1. Ca2MgS3 in P-3m1, Cl substituting for S (next to 6 Ca), 1 in 12: HSE12s computed largest eigenvalue gap in the neighborhood of the Fermi level 3.615 eV, computed electronic gap between occupied and empty levels 0.000 eV
2. Ta2WMoS8 in P-6m2, #187, point defect Nb(W), on 1 of 4 sublattice sites: r2SCAN+D3(BJ) electronic density of states near the Fermi level (within about 0.4 eV) 0.394 states/eV per atom
3. GaSe2, two-dimensional (2D) nanosheet: vdW-DF ionization potential (IP) 4.61 eV
4. fct CoPt, point defect Li(Pt), on 1 of 16 sublattice sites: r2SCAN meta-GGA lattice parameter a 2.677 angstrom, cell parameter along the c axis 3.720 angstrom, mean distance between the dopant and its 12 nearest neighbours 2.643 angstrom, change in cell volume per atom -0.149 %
5. HfZrZn2 in P4/mmm, #123, point defect Nb(Zr), on 1 of 8 sublattice sites: mBEEF (remark: doubtful: it includes the strain energy of another functional's geometry) substitution energy 0.97 eV
6. Mg6AuBi2 in P-62m: PET-OMat-S (machine-learned potential) (remark: without LO-TO splitting) highest phonon wavenumber at q = 0 (without LO–TO splitting) 264 1/cm
7. Pd2Au5Ag2, film, in (001) orientation,, ~8 Å thick, indexed on the ordered crystal's axes, outermost Au replaced by Cu: r2SCAN meta-GGA (remark: doubtful) electronic density of states near the Fermi level (within about 0.2 eV) 0.251 states/eV per atom
8. ZnInAsSe in R3m, #160, (11-20) surface, 8.3 Å thick film: HSE06 hybrid DFT ionization potential (IP) 5.77 eV
9. K2HgTe2 in C2/m, (001) surface, 8.4 Å film: DFT (PBEsol) γ_surf 0.08 J/m²
10. HgZnSeTe in R3m, #160, neutral point defect V(Hg) (next to 3 Se and 1 Te), pure-element reservoirs, 32-atom supercell: r2SCAN+SOC (remark: doubtful: it includes the strain energy of another functional's geometry) formation energy E_f 1.91 eV
11. AuCoO2 in R-3m, #166, (11-20) surface, 4.3 Å thick film: r2SCAN+rVV10 work function 4.98 eV
12. TiRu4Ge3 in I4/mmm, #139: r2SCAN meta-GGA electronic density of states near the Fermi level (within about 0.2 eV) 0.132 states/eV per atom